* TiN (titanium nitride) (#225), triangular-microfaceted close-packed step (B step) between Ti-terminated (111) terraces, single-height unreconstructed steps separated by 8.6 Å terraces on (221), edge termination ranked second in stability by PBEsol at the centre of the chemical potential window, lowest coordination number 2 on Ti, 0.33 N atoms missing per period with respect to bulk and terraces: LDA on rescaled PBEsol geometries (remark: the same calculation in r2SCAN+rVV10 missed its lab check; the unreconstructed terrace may be unstable against steps) step formation energy per period (chemical potentials midway between the pure elements' limits) 938 meV, step formation energy per length (chemical potentials midway between the pure elements' limits) 317.3 meV/Å, step formation energy per period (Ti-rich, at pure Ti's chemical potential) 212 meV, step formation energy per period (N-rich, at pure N's chemical potential) 1664 meV
* NiSi2 (nickel disilicide), open ledge with line direction [11-2] on the (111)-oriented surface, fluorite-type, no reconstruction, one-trilayer-high step from the (597) vicinal surface, 13.3 Å wide terraces with full Si-Ni-Si termination, edge termination ranked third in stability by PBEsol at the midpoint of the chemical potential range, minimum coordination number 4 (on Ni), Si-deficient by 1 atom per period with respect to the crystal and its terraces: r²SCAN+rVV10 on rescaled PBEsol geometries (remark: this method missed its lab check) step formation energy per period (chemical potentials midway between the pure elements' limits) 1340 meV, step formation energy per length (chemical potentials midway between the pure elements' limits) 203.6 meV/Å, step formation energy per period (Ni-rich, at pure Ni's chemical potential) 1069 meV, step formation energy per period (Si-rich, at pure Si's chemical potential) 1612 meV
* Co (cobalt) (#225), close-packed B-type step (triangular microfacet) on the (111) surface, obtained from the unreconstructed stepped (331) surface with single-layer steps and 5.0 Å terraces: RPBE on rescaled PBEsol geometries (remark: the same calculation in r2SCAN+rVV10 missed its lab check) step formation energy per period 375 meV, step formation energy per length 149.1 meV/Å
* W (tungsten) (#229), step edge parallel to [01-1] (vicinal tilt toward (111)) between (211) terraces, obtained from the unreconstructed stepped (855) surface with single-layer steps and 11.8 Å terraces: LDA on rescaled PBEsol geometries (remark: the same calculation in r2SCAN+rVV10 missed its lab check; not converged with the slab's thickness or the k-mesh; depends on the convention for the terraces' area, here their perpendicular projection) step formation energy per period 448 meV, step formation energy per length 100.8 meV/Å